Calculated properties

monoclinic C10H12S3 (C2/m) by r2SCAN+rVV10 shifted to the HSE06 gap → refractive index n (λ → ∞) 2.12, ε_inf 4.51, refractive index at 589 nm 2.38, long-wavelength birefringence 0.939, Δn at 589 nm 1.437, threshold energy for direct absorption of 1 per micrometer 2.74 eV
Mg2Co3Sn (R-3m) by DFT (r2SCAN) → V_zz(Mg) -0.41 ×10²¹ V/m², electric field gradient asymmetry η at the magnesium nucleus 0.00, absolute value of the nuclear quadrupole coupling constant of magnesium 1.98 MHz, highest pure quadrupole resonance frequency of magnesium 0.595 MHz, V_zz(Co) -2.17 ×10²¹ V/m², electric field gradient asymmetry η at the cobalt nucleus 0.23